DFT results

| compound | space group | case | functional | remark | result |
|---|---|---|---|---|---|
| LaYAl2O6 | R32 | - | r²SCAN+D3(BJ) | - | frequency of the lowest Γ-point optical mode (negative values denote imaginary frequencies) -83.09 1/cm; average ε∞ 4.166; zero-frequency electronic refractive index (directional average) 2.041; ne − no -0.032 |
| silicon dioxide | P6322 | biaxially strained by -1.2% in the (0001) plane | SevenNet-0+D3(BJ) (machine-learned potential) | - | frequency of the lowest Γ-point optical mode (negative values denote imaginary frequencies) -29.36 1/cm |
| Mg2Zn2S3Se | P3m1 | - | PBE | - | frequency of the lowest Γ-point optical mode (negative values denote imaginary frequencies) 45.38 1/cm |
| In2Al3PAs4 | Cm | - | PBE | - | frequency of the lowest Γ-point optical mode (negative values denote imaginary frequencies) 53.05 1/cm |
| Cd2STe | P3m1 | +3% biaxial strain in the (0001) plane, other dimensions held | r²SCAN | - | frequency of the lowest Γ-point optical mode (negative values denote imaginary frequencies) 36.70 1/cm |
| wurtzite indium(III) antimonide | P63mc | +1.5% [1-100] uniaxial strain | r²SCAN | - | frequency of the lowest Γ-point optical mode (negative values denote imaginary frequencies) 31.94 1/cm |
| NbRuCoAl | P4mm | -1% [001] uniaxial strain | SevenNet-0 (machine-learned potential) | doubtful: it relaxed to a cell whose proportions differ from the given one's by over 8% | frequency of the lowest Γ-point optical mode (negative values denote imaginary frequencies) 90.23 1/cm |
| Mg2TiSiO6 | R3 | - | rigid-ion Morse (force field) | - | frequency of the lowest Γ-point optical mode (negative values denote imaginary frequencies) 200.5 1/cm |